r²SCAN gives C6H6BFO2 (No. 14) (+2% biaxial strain in the (010) plane) (remark: doubtful) a reciprocal of the direction-averaged inverse hole effective mass of 3.879 m_e.
HSE06 gives PtNi2Cu2Al5 (No. 99) a mean atomic volume of 12.9 A^3/atom.
r²SCAN predicts that Sc2CuC2 (No. 12) has a refractive index n (λ = 193 nm) of 1.572 and an extinction coefficient at 193 nm of 1.636.
PET-OMAD-S (machine-learned potential) gives BeAsP (No. 33) a mean atomic volume of 17.7 A^3/atom.
r2SCAN+D3(BJ) gives Ti2Ta2Se7Te (No. 6) a ΔH_f of -1.04 eV/atom.
r2SCAN+rVV10 predicts that GaBN2 (No. 39) has a mean atomic volume of 10.6 A^3/atom.
HSE12s predicts that KAgC2 (No. 131) has a lowest photon energy hν with α ≥ 10 μm⁻¹ of 4.159 eV, a spectral reflectance at 589 nm of 9.495 %, a refractive index n (λ = 589 nm) of 1.891, an extinction coefficient at 589 nm of 0.000, a refractive index n (λ = 193 nm) of 1.339 and an extinction coefficient at 193 nm of 0.745.
r2SCAN+SOC gives Co6HfTaTiSi6 (No. 42) (at 15 GPa) a near-Fermi-level density of states (DOS, window half-width ≈ 0.4 eV) of 0.430 states/eV per atom.
LDA gives V2MoS2Se4 (P3m1) (remark: doubtful) a mean atomic volume of 18.6 A^3/atom.
LDA gives Ir7Sn (No. 225) a ΔH_f of 0.03 eV/atom.
PBEsol+SOC predicts that Zr2IrCo (P4/mmm) has a magnetic moment per atom of 0.30 μ_B/atom.
PET-OMat-S (machine-learned potential) gives Mg3HgS3Se (No. 38) a ΔH_f of -1.05 eV/atom.
HSE06 gives YAgAl (No. 189) (remark: without LO-TO splitting) a highest Γ-point phonon frequency of 257 cm-1.
r2SCAN+SOC gives In2HfC (P63/mmc) a mean atomic volume of 18.4 A^3/atom.
r2SCAN+SOC gives AuSbAs (No. 198) (on the lattice of AuBiAs) a computed band gap of 0.00 eV.
r²SCAN predicts that MoV2C (Cmcm) has a ΔH_f of -0.34 eV/atom.